First-principles data

stannic sulfide (111) in Fd-3m was studied in r2SCAN, where its surface energy γ equals 0.4 J m-2. Within r2SCAN, TbTiO3F (11-1) in C2/m is found to have a surface energy γ of 0.8 J m-2. The (20-21) surface of TiMoAs2 in P-3m1 was studied in r2SCAN, where its surface energy γ equals 1.4 J m-2. Within r2SCAN, Y4Pd3Al16 (203) in P4/mmm is found to have a surface energy γ of 1.4 J m-2. The (10-17) surface of Ho5S4 in R-3m was studied in r2SCAN, where its surface energy γ equals 0.8 J m-2. Within r²SCAN+rVV10, YTe2 (110) in P4/nmm is found to have a surface energy γ of 0.5 J m-2. Within PBEsol, the (10-17) surface of Sc2N in R-3m is found to have a surface energy γ of 1.5 J m-2. Within r2SCAN, AgCuVO4 (010) in Pnma is found to have a surface energy γ of 0.5 J m-2. The (210) surface of MnFeSi2 in P21 was studied in r2SCAN, where its surface energy γ equals 1.9 J m-2. K2NdP5O15 (010) in Cc was studied in r2SCAN, where its surface energy γ equals 0.8 J m-2. Within r2SCAN, Ti8O13 (10-11) in R-3 is found to have a surface energy γ of 0.9 J m-2. barite-type barium selenate (001) was studied in r²SCAN+rVV10, where its surface energy γ equals 0.5 J m-2.